At the GGA-PBEsol level, the ordered PdSn0.5Ge0.5(1 0 0) surface [Pmn21] (film 5.3 angstroms in thickness) (remark: doubtful: it includes the strain energy of another functional's geometry) shows a surface energy of 1.2 J/m^2.

According to optB88-vdW, the (11-20) surface of L11 NiCu [R-3m] (4.9 Å film) has a surface energy of 2.6 J/m^2.

According to MACE-MPA-0 (machine-learned potential), the (110) surface of diaspore (HAlO2) [Pnma] (5.5 Å film) (remark: doubtful: the cells may differ in a second way, such as a distortion that only some of them made, so their differences needn't come from the stated change) has a surface energy of 1.0 J/m^2. Measurements on HAlO2 (boehmite, Cmcm) find a mean surface energy of 0.5 J/m² (surface enthalpy).

At the PET-OMAD-S (machine-learned potential) level, the ordered In0.5Ga0.5S0.5Te0.5(1 0 0) surface [Pmn21] (film 8.2 angstroms in thickness) shows a surface energy of 0.2 J/m^2.

According to GGA-PBEsol, the (11-20) surface of NbSi3C4 [P3m1] (7.8 Å film) has a surface energy of 2.3 J/m^2.

According to PET-OMat-S (machine-learned potential), a (10-10)-oriented surface of gold copper antimonide (AuCuSb2) [P-3m1] (film 14.8 angstroms in thickness) has a surface energy of 0.4 J/m^2.

According to LDA, the ordered CaZnS1.5Se0.5(11-20) surface [P3m1] (film 8.3 angstroms in thickness) (remark: doubtful: it includes the strain energy of another functional's geometry) has a surface energy of 0.5 J/m^2.

According to MEAM (force field), the intermetallic Li2Mg(1 0 0) surface [Cmcm] (film 4.9 angstroms in thickness) has a surface energy of 0.4 J/m^2.

According to PET-OMat-S (machine-learned potential), a (0 1 0)-oriented surface of manganese cobalt nickel phosphide (Mn2CoNiP2) [P21/m] (film 6.8 angstroms in thickness) has a surface energy of 1.9 J/m^2.

At the LDA level, the ThCr2Si2-type Pd2BaAs2(1 0 0) surface [I4/mmm] (film 8.9 angstroms in thickness) (remark: doubtful: it includes the strain energy of another functional's geometry) shows a surface energy of 1.0 J/m^2.

According to GGA-PBEsol, the intermetallic AuIn4(1 0 0) surface [C2/m] (film 6.1 angstroms in thickness) has a surface energy of 0.5 J/m^2.

At the vdW-DF2 level, the M'-yttrium orthotantalate(0 1 0) surface [P2/c] (film 10.8 angstroms in thickness) (remark: doubtful: it includes the strain energy of another functional's geometry) shows a surface energy of 0.7 J/m^2.

At the LDA level, the (11-20) surface of SrAgCuSi [R3m] (8.4 Å film) shows a surface energy of 1.0 J/m^2.

According to LDA, the (100) surface of RhCuF8 [Imm2] (9.3 Å film) (remark: doubtful) has a surface energy of 1.0 J/m^2.

At the GGA-PBEsol level, the (11-20) surface of GaAlNAs [P3m1] (3.5 Å film) shows a surface energy of 0.2 J/m^2.

According to PET-MAD-S 1.6 (machine-learned potential), the intermetallic Ta2Ga3(1 0 0) surface [P4/m] (film 16.0 angstroms in thickness) has a surface energy of 1.7 J/m^2.